First-principles data

We ran PBE0-D3(BJ) on r2SCAN+rVV10 geometries on the reaction Si-C + CH3OH → Si-OCH3 + H-C of one molecule with one Si-C bond in amorphous SiBCN with 8% H (modelled as Si28B24N54C8H10) (at one 1.9 Å bond picked as typical, with the attacked Si bonded to 2 N and 2 C, and the leaving C to 2 B and 2 Si at angles of 95°, 115° and 130° to the bond) (remark: barely checked against measurements; the glass is a bond-switching model; other bonds change too; this glass's gap and easiest reactions may be those of defects; probably about 0.2 eV too low, to judge by coupled cluster on molecules; the attacked bond doesn't fully break) and found that its ΔE‡ (relative to the separated gas molecule and glass) is 3.14 eV.
We ran r2SCAN+rVV10 on the reaction Sn-O + NH3 → Sn-NH2 + H-O of one molecule with one Sn-O bond in SnO₂ (amorphous) (one representative bond, d(Sn–O) = 2.07 Å, forming ∠Sn–O–Sn = 113° and 128°, attacked Sn bound to 5 O, leaving O to 3 Sn) (remark: barely checked against measurements; a learned potential made the glass; other bonds change too; probably about 0.2 eV too low, to judge by coupled cluster on molecules; the search is unsure in glasses with a metal; the attacked bond doesn't fully break; includes a lasting rearrangement of the glass) and found that its ΔE‡ (relative to the separated gas molecule and glass) is 2.97 eV.
When the reaction Si-O + H2 → Si-H + H-O of one molecule with one Si-O bond in MgSiO₃ (amorphous) (on average for 3 bonds taken as representative) is calculated with PBE0-D3(BJ) on r2SCAN+rVV10 geometries (remark: barely checked against measurements; a learned potential made the glass; probably about 0.2 eV too low, to judge by coupled cluster on molecules; the search is unsure in glasses with a metal; at some sites a higher saddle may lie on the way), the ΔE‡ (relative to the separated gas molecule and glass) is 2.43 eV.
We ran r2SCAN on r2SCAN+rVV10 geometries on the reaction Al-O + H2 → Al-H + H-O of one molecule with one Al-O bond in LaAlO₃ (amorphous) (one representative site: d(Al–O) = 1.81 Å, attacked Al neighbors 5 O, leaving O neighbors 2 Al + 1 La, ∠Al–O–X = 114°, 125° from this bond) (remark: barely checked against measurements; a learned potential made the glass; other bonds change too; probably about 0.2 eV too low, to judge by coupled cluster on molecules; the search is unsure in glasses with a metal; the attacked bond doesn't fully break) and found that its ΔE‡ (relative to the separated gas molecule and glass) is 2.55 eV.
We ran rev-vdW-DF2//r2SCAN+rVV10 on the reaction O-H* + Cu(hfac)(vtms) → O-Cu(vtms)* + Hhfac (first ligand exchange; vtms = vinyltrimethylsilane) on hydroxylated HfO₂ (monoclinic) (1̄11), 2.3 terminal + 2.3 bridging OH/nm^2 (in-plane supercell area 1.31 nm²) (remark: r2SCAN+rVV10 missed its lab check on barriers; a higher saddle may lie on the way; a lower path may exist) and found that its TS energy vs. separated reactants is 0.26 eV and its ΔE‡_rev (adsorbed products) is 0.03 eV.
When the reaction SiH2(g) → SiH2* (addition to dangling bonds; the Si atom bridges the two sites) at two neighbouring top atoms (bare C and bare C) on otherwise hydrogen-terminated diamond(111) (in-plane supercell area 0.88 nm²) is calculated with RPBE//r2SCAN+rVV10 (remark: r2SCAN+rVV10 missed its lab check on barriers; a lower path may exist; a spin crossing wasn't calculated; a structure isn't fully relaxed; its electronic state is in doubt), the TS energy vs. separated reactants is -2.01 eV.
We ran r2SCAN+rVV10 on the etch step (*Si)3SiCl + Br(g) → (*Si)2SiBrCl + *Si• (Br• breaking the Si-Si back bond) on Si(111) with one Cl on each top Si atom (1.15 nm² slab cell) (remark: this method missed its lab check on barriers; semilocal DFT tends to lower or remove radicals' barriers; without the halogen atom's spin-orbit coupling) and found that its ETS relative to the separated reactants is 0.75 eV.
We ran r2SCAN on r2SCAN+rVV10 geometries on the reaction Si-O + NH3 → Si-NH2 + H-O of one molecule with one Si-O bond in a-SiOₓ (x = 1.5, Si₄₄O₆₆ model) (one bond selected for low E_product, r = 1.63 Å, θ(Si–O–Si) = 153°, nearest neighbors of attacked Si: 4 O, of leaving O: 2 Si) (remark: barely checked against measurements; the glass is a bond-switching model; probably about 0.2 eV too low, to judge by coupled cluster on molecules) and found that its ΔE‡ (relative to the separated gas molecule and glass) is 1.07 eV and its reaction barrier measured from the molecule's most stable state beside the bond is 1.23 eV.
When the reaction La-O + H2O → La-OH + H-O of one molecule with one La-O bond in La₂Hf₂O₇ (amorphous) (lowest value found among bonds of this type) is calculated with r2SCAN+rVV10 (remark: barely checked against measurements; a learned potential made the glass; probably about 0.2 eV too low, to judge by coupled cluster on molecules; the search is unsure in glasses with a metal; the attacked bond doesn't fully break; the energy may include a settling of the glass), the ΔE‡ (relative to the separated gas molecule and glass) is -0.97 eV.
We ran r2SCAN+rVV10 on the reaction Se-Se + HCl → Se-Cl + H-Se of one molecule with one Se-Se bond in As₂Se₃ (amorphous) (d(Se–Se) = 2.36 Å, site selected for a low-lying TS, attacked Se (1 Se + 1 As), leaving Se (1 Se + 1 As, at 99° to the bond)) (remark: barely checked against measurements; a learned potential made the glass; other bonds change too; probably about 0.2 eV too low, to judge by coupled cluster on molecules; the highest of 2 saddles; a higher saddle may lie on the way) and found that its ΔE‡ (relative to the separated gas molecule and glass) is 0.95 eV and its reaction barrier measured from the molecule's most stable state beside the bond is 0.74 eV.
We ran r2SCAN+rVV10 on the reaction In-O + H2 → In-H + H-O of one molecule with one In-O bond in In₂O₃ (amorphous) (one 2.13 Å bond, chosen for its low-lying saddle point, between the attacked In (bonded to 5 O) and the leaving O (bonded to 4 In, at 102°, 112° and 141° to the bond)) (remark: barely checked against measurements; a learned potential made the glass; other bonds change too; probably about 0.2 eV too low, to judge by coupled cluster on molecules; the search is unsure in glasses with a metal; reducing the cations instead may be far more favourable; includes a lasting rearrangement of the glass) and found that its ΔE‡ (relative to the separated gas molecule and glass) is 0.85 eV.
When the reaction Hf-N + H2 → Hf-H + H-N of one molecule with one Hf-N bond in Hf₂Si₂O₅N₂ (amorphous) (single bond of length 2.05 Å chosen for a low saddle-point energy, nearest neighbours 4 O and 1 N for the attacked Hf, 1 Si and 2 Hf for the leaving N, angles to the bond at the latter 99° and 122°) is calculated with r2SCAN on r2SCAN+rVV10 geometries (remark: barely checked against measurements; a learned potential made the glass; probably about 0.2 eV too low, to judge by coupled cluster on molecules; the search is unsure in glasses with a metal; the attacked bond doesn't fully break), the ΔE‡ (relative to the separated gas molecule and glass) is 0.79 eV and the reaction barrier measured from the molecule's most stable state beside the bond is 0.23 eV.